Computed values

r2SCAN+rVV10 gives AgSe$_{2}$Y in P2$_{1}$2$_{1}$2$_{1}$, No. 19 a mean atomic volume of 24.5 A^3/atom.

r²SCAN predicts that Au$_{3}$In$_{5}$La$_{2}$(100) in Cmc2$_{1}$, No. 36 (remark: on (100), N next to La, H to In and La) has a r2SCAN NH$_{3}$(g) dissociative chemisorption barrier of 0.02 eV, an energy barrier for NH$_{3}$ dissociation from the molecularly adsorbed state (r²SCAN) of 1.06 eV, a DFT-r2SCAN transition-state energy for bond cleavage in NH$_{3}$ of 0.015 eV and an E$_{ads}$(dissociated NH$_{3}$, adjacent fragments, r2SCAN) of -1.18 eV.

r²SCAN gives B$_{56}$Mg$_{8}$O in Pmm2, No. 25 (nonmagnetic calculation) a formation energy of -0.19 eV atom⁻¹.

r²SCAN gives Dy$_{5}$Zn$_{3}$ in P4/mmm, No. 123 (remark: 4f moments left out; the magnetic order is undecided) a site magnetic moment (max.) of 0.14 Bohr magnetons, a saturation magnetisation μ_0M_s of 0.07 T, an absolute DOS spin polarization at E$_{F}$ of 0.00 % and a FM stabilisation energy against the most favourable competing order of 2 meV per magnetic atom.

r²SCAN predicts that LiBa2Fe2N3 in C2/c has a density of 5.26 g/cm3, a formation energy with respect to competing phases of -58 meV/atom and a cohesion energy of 4.32 eV atom⁻¹.

HSE06 gives a neutral O monovacancy (VO) in Cd$_{2}$MgO$_{3}$ in Cmc2$_{1}$, No. 36 (oxygen chemical potential at its upper limit) a defect formation energy of 3.10 eV.

HSE06 gives Ba2ZnSe3 in Pnma a theoretical E$_{g}$ (direct) of 2.65 eV and a theoretical energy gap including spin-orbit interaction of 2.51 eV.

r2SCAN+rVV10 predicts that Ag2PbHgSeS3 in Cm has a formation energy of -0.16 eV atom⁻¹.